First-principles data

According to r²SCAN+rVV10, ordered Mg0.5Cd0.5Se [P-4m2, No. 115] has a bulk modulus of 52 GPa.
According to r²SCAN+U+rVV10, VInTl2Cl6 [P-1, No. 2] has a distance to the next valence band of its spin of 0.00 eV.
At the r2SCAN level, InYLa6 [P4/mmm, No. 123] shows an elastic constant (C11) of 45.1 GPa, an elastic constant (C12) of 19.3 GPa, an elastic constant (C13) of 22.0 GPa, an elastic constant (C33) of 48.7 GPa, an elastic constant (C44) of 25.1 GPa and an elastic constant (C66) of 23.8 GPa.
At the r2SCAN level, ScGe [Pnma, No. 62] (remark: metallic, and in good metals electrons carry most of the heat) shows an electronic thermal conductivity by Wiedemann Franz at 300 K of 34 W/(m K), a bulk over shear modulus of 1.42, a longitudinal sound speed of 6.08 km/s, a transverse sound speed of 3.67 km/s, a mean sound speed of 4.05 km/s, a Debye temperature of 452 K and a minimum lattice thermal conductivity of 1.0 W/(m K).
At the r2SCAN level, RhLiP2O7 [P2_1, No. 4] shows a hole mass (at 7° from the normal to the bc plane) of 5.5 m_e, a hole mass (along b) of 9.8 m_e and a hole mass (at 7° from c) of 23 m_e.
At the r2SCAN level, AlIrCoCr [F-43m, No. 216] shows a nearest neighbours (Co–Al) of 2.54 Å, a nearest neighbours (Cr–Co) of 2.54 Å and a nearest neighbours (Cr–Ir) of 2.54 Å.
At the r2SCAN level, CaRh3GaGe [P-6m2] shows an absorption of a small sphere in water (400 to 700 nm) of 23 μm²/μm³ and an absorption of a small sphere in water (700 to 1350 nm) of 4.4 μm²/μm³.
At the r2SCAN level, Au6AgMg [P-6m2, No. 187] shows a field gradient Vzz (Mg) of -0.16 ×10²¹ V/m², a field gradient's asymmetry (Mg) of 0.00, a quadrupole coupling size (Mg) of 0.791 MHz and a highest NQR line (Mg) of 0.237 MHz.
At the HSE06 level, MoY3Na3O8 [C2/m, No. 12] shows a sizes of the largest moments within atomic spheres (Mo) of 1.12 μB.
According to r2SCAN, Cu4Sr3Si2 [C2/m, No. 12] has an elastic constant (C46) of 10.0 GPa.
At the r²SCAN+rVV10 level, KSn2I5 [I4/mcm] shows an electron mass (in the ab plane) of 0.21 m_e.
According to r2SCAN, InV4C2S [P-6m2, No. 187] has a bulk modulus of 179 GPa.
According to r2SCAN, Zr4C2SbTe [P-6m2, No. 187] has a field gradient Vzz (C) of 0.17 ×10²¹ V/m², a field gradient's asymmetry (C) of 0.00, a field gradient Vzz (Sb) of -18.0 ×10²¹ V/m², a field gradient's asymmetry (Sb) of 0.00, a quadrupole coupling size (Sb) of 237 MHz and a highest NQR line (Sb) of 71.0 MHz.
According to r²SCAN+rVV10, Pb6Se5S [C2/m, No. 12] has an electrons per atom (filled shells, Pb 6s) of 1.9, a band centre from the valence band top (filled shells, Pb 6s) of -7.57 eV, an electrons per atom (filled shells, Pb 6p) of 1.6, an electrons per atom (filled shells, Se 4p) of 4.6, a band centre from the valence band top (filled shells, Se 4p) of -2.51 eV and an electrons per atom (filled shells, S 3p) of 4.7.
At the r2SCAN level, TaAg2Au8 [Immm] shows a plasma frequency of 3.58 eV, a rms Fermi velocity of 4.89 ×10⁵ m/s, a resistivity times mean free path of 20.8 ×10⁻¹⁶ Ω m², a lowest plasma frequency of 3.25 eV, a highest plasma frequency of 3.93 eV and a resistivity times mean free path along best axis of 17.6 ×10⁻¹⁶ Ω m².
According to r2SCAN, Au3Ba [R-3m, No. 166] has a nearest neighbours (Au–Au) of 2.81 Å and a nearest neighbours (Ba–Au) of 3.33 Å.
At the r2SCAN level, Sc(HPO4)(H2PO4)·H2O [P2_1/c, No. 14] shows a bulk modulus of 28 GPa.
At the r2SCAN level, SnPt2BaAs [P2_1/m, No. 11] shows a resistivity times mean free path along worst axis of 60.6 ×10⁻¹⁶ Ω m².
According to r²SCAN+rVV10, SnZn3K2As4 [Cm, No. 8] has a formation energy of -0.5 eV per atom.
At the r2SCAN level, Th6C3N2H [C2/m, No. 12] shows an interband ε2 (3 eV) of 6.9 and an interband ε2 (5 eV) of 7.7.
According to r²SCAN+rVV10, Rb2UPuSe6 [Fm-3m] has a wavelength (dip in reflectance) of 630 nm and a reflectance (dip in reflectance) of 20 %.
According to r2SCAN, Al4AuScGe2 [R-3m, No. 166] has an electrons per atom (filled shells, Sc 3d) of 1.8, a band centre from the Fermi level (filled shells, Sc 3d) of -2.51 eV, an electrons per atom (filled shells, Au 5d) of 9.5, a band centre from the Fermi level (filled shells, Au 5d) of -6.95 eV, an electrons per atom (filled shells, Al 3p) of 2.1 and a band centre from the Fermi level (filled shells, Al 3p) of -4.66 eV.
At the r2SCAN level, CaPd2Ge2 [I4/mmm] shows a plasma frequency of 5.47 eV, a rms Fermi velocity of 6.58 ×10⁵ m/s, a resistivity times mean free path of 11.2 ×10⁻¹⁶ Ω m², a lowest plasma frequency of 5.28 eV, a highest plasma frequency of 5.84 eV and a resistivity times mean free path along best axis of 11.0 ×10⁻¹⁶ Ω m².
At the r²SCAN with spin–orbit coupling level, C7H5I2O2Re [C2/m, No. 12] shows a r2SCAN gap with the coupling of 2.04 eV.
According to r²SCAN+U, SnAmCrEuO6 [F-43m, No. 216] has an electrons per atom (filled shells, Sn 5p) of 0.8, a band centre from the Fermi level (filled shells, Sn 5p) of -6.17 eV, an electrons per atom (filled shells, O 2p) of 5.0 and a band centre from the Fermi level (filled shells, O 2p) of -4.16 eV.
According to r2SCAN, Li4CaB2O6 [Pnnm, No. 58] has a mean Bader charge (Li) of 0.89 e, a mean Bader charge (Ca) of 1.62 e, a mean Bader charge (B) of 2.39 e and a mean Bader charge (O) of -1.67 e.
At the r2SCAN level, TiMnFe [Imma] shows an interband ε2 (3 eV) of 14 and an interband ε2 (5 eV) of 8.5.
According to r2SCAN, IrTaTi2 [P4_2/mmc, No. 131] has a nearest neighbours (Ti–Ti) of 2.51 Å, a nearest neighbours (Ta–Ta) of 2.54 Å and a nearest neighbours (Ti–Ir) of 2.81 Å.
According to r2SCAN, SnPd2BaP [P4/nmm, No. 129] has a volume of 21 Å³ per atom.
According to r²SCAN+U, FeTiIrO6 [P-31c] has a resistivity times mean free path along worst axis of 69.1 ×10⁻¹⁶ Ω m² and a spin polarisation of current of 100 %.
At the r2SCAN level, GaPtZr [P-62m, No. 189] shows an interband ε2 (3 eV) of 16 and an interband ε2 (5 eV) of 13.
At the r2SCAN level, Pt3Sr2 [Cmce, No. 64] shows an elastic constant (C44) of 33.5 GPa, an elastic constant (C55) of 56.9 GPa and an elastic constant (C66) of 27.0 GPa.